At the transition-state theory on HSE06-D3(BJ)//r2SCAN+rVV10 level, the reaction O-H* + O-La(C5H5)2* → (O)2La(C5H5)* + CpH (later ligand exchange; following O-H* + LaCp3 → O-La(C5H5)2* + CpH; the grafted La is bonded to one O and two OH of the surface) on SiO₂ (amorphous, OH coverage 4.1 nm⁻²) (computational cell spanning 1.45 nm^2) (remark: r2SCAN+rVV10 missed its lab check on barriers; a higher saddle may lie on the way; one patch of a glass that a learned potential made) shows a log10 of the rate constant of crossing the barrier in s⁻¹ (100 °C) of 2.9, a log10 of the rate constant of crossing the barrier in s⁻¹ (200 °C) of 5.0, a log10 of the rate constant of crossing the barrier in s⁻¹ (300 °C) of 6.3 and a log10 of the rate constant of crossing the barrier in s⁻¹ (400 °C) of 7.3.